Calculated properties

Calculations on monoclinic ordered Si0.375Ge0.625 [Cm] with GFN1-xTB (tight binding) yield a mixing enthalpy (reference states: Si and Ge, both in space group C2/m) of -53.27 meV per atom.

With GFN1-xTB (tight binding), we obtain for Si5Ge3 [Cm] a mixing enthalpy (reference states: Si and Ge, both in space group C2/m) of -71.18 meV per atom.